Computed values

- Sn4O2IBrF2 [No. 53]: MS2 energy of formation -1.40 eV/atom
- La2LuTh4N7(-121) [No. 1]: r2SCAN surface energy 1.12 J/m2
- ScZrNb3C3N2 [No. 160]: r2SCAN volume 11.4 Å³/atom
- Li4Ta4Co4NiGe5 [I-4]: r2SCAN volume 13.5 Å³/atom